Computed values

We ran PBE+D3(BJ) on SnNbVS6 [Cm, No. 8] and found that its density of electronic states g(E) within roughly 0.4 eV on either side of the Fermi level is 0.458 states/eV per atom, its spin polarization near the Fermi level is 17.21 % and its largest single-site spin moment (m_max) is 0.748 Bohr magnetons.

When In3Ga3Al2As8 [Pm, No. 6] is calculated with PBEsol, the average nearest-neighbor distance around Ga (CN = 4) is 2.480 Å and the average nearest-neighbor distance around In (CN = 4) is 2.611 Å.

When AlGa2PAs2 [P1, No. 1] is calculated with HSE06@PBE, the calculated VBM–CBM gap is 2.0 eV.

When the (100) surface of SrI2 [Pnma] (12.6 Å film) is calculated with PBE, the E_vac − E_VBM is 6.3 eV.

We ran r²SCAN on rock-salt LaSe [Fm-3m, No. 225] and found that its density of electronic states g(E) within roughly 0.4 eV on either side of the Fermi level is 0.588 states/eV per atom.

We ran PBEsol on zinc on the aluminum site (Zn_Al) (site 3 of 3) in Al7Te10 [R32, No. 155] (on 1 of 14 sublattice sites) and found that its substitution energy E_sub is 0.6 eV.

When a neutral aluminum vacancy (V_Al) (next to 3 As and 1 P) in Al3PAs2 [Imm2, No. 44] (54-atom host supercell) is calculated with HSE06, the calculated maximum gap around the Fermi energy is 0.772 eV, the calculated HOMO-LUMO energy gap ΔEHL is 0.657 eV, the total magnetic moment per cell is 3 Bohr magnetons and the largest single-site spin moment (m_max) is 0.314 Bohr magnetons.

When Al3In [R-3m, No. 166] (with -1.5% equibiaxial strain applied parallel to (111)) is calculated with PBE, the a-axis length is 5.923 Å and the unit-cell edge length c is 7.462 Å.

We ran PBE on neutral antisite germanium on the sulfur sublattice (Ge_S) in a sheet of GeS2 (36-atom host supercell) and found that its calculated maximum gap around the Fermi energy is 1.272 eV and its calculated HOMO-LUMO energy gap ΔEHL is 1.272 eV.

When a (001)-oriented ScTaO4 surface [C2/m, No. 12] (thickness t = 13.0 Å) is calculated with PBE, the calculated minimum direct band gap is 3.758 eV.

We ran PBE+D3(BJ) on a 2D sheet of Ga2TeSe [P-3m1, No. 164] (3L) (remark: doubtful) and found that its EA is 4.0 eV.

When the (001) surface of Au2AgSn [Cmcm] (4.9 Å film) is calculated with PET-OMAD-S (machine-learned potential), the surface energy γ is 0.6 J/m^2.

When a (010)-oriented OsPtO4 surface [Cmmm, No. 65] (thickness t = 6.4 Å) is calculated with PBE, the mean nearest-neighbour (NN) spacing is 1.994 Å, the slab thickness between the outermost nuclei is 6.821 Å and the closest atom–atom distance is 1.982 Å.

When a neutral hafnium vacancy (V_Hf) in HfZrN2 [P-6m2, No. 187] (-1.2% biaxial (0001) strain, 36-atom supercell, elemental reference states) is calculated with SevenNet-l3i5 (machine-learned potential), the ΔEf is 3.7 eV.

We ran WC on a (110)-oriented chalcopyrite CuGaSe2 surface (thickness t = 11.9 Å) and found that its E_vac − E_VBM is 5.2 eV.

We ran MACE-MPA-0 (machine-learned potential) on Zn4SO3 [P-43m] and found that its average volume per atom is 14 Å^3/atom.